{"compound": "BiGaPt₂Zr₂", "space_group": "I4̄2d", "system": "+1% equibiaxial strain in (110)", "method": "r²SCAN", "volume [Å3/atom]": 22}